formula & case & functional & remark & E$_{ads}$ before reaction (negative = bound) [eV] & reaction energy relative to the separated reactants [eV] \\
\hline
dimer-reconstructed Si(100)-(2×1) surface with each dimer atom capped by one Cl & etch step Cl2(g) → Cl (held as an anion, near the surface but with no covalent bond to it) + Cl (on the site's own Si and its neighbour Si), with the surface's Si-Si (the named bond) parted (the first reaction of Cl2 near the Si-Si dimer bond of (*Ge)(*Si)(*SiCl)SiCl; Ge in place of one of the site's Si neighbours), cell area 1.18 nm² & r²SCAN+rVV10 & not checked against measurements & -0.18 & -0.25 \\